Ga on As's site in zinc-blende GaAs (F-43m) (charge -1, spin 1/2, about C3v symmetry, nucleus: As with 4 Ga at 2.44 to 2.48 Å, 3.95 Å from the atom with the most spin, mean of 3 alike) was studied in r²SCAN on HSE06 geometries, where its ⁷⁵As NQCC equals -15.9 MHz and its spin density integrated over the atom's Voronoi cell equals 0.037 electrons.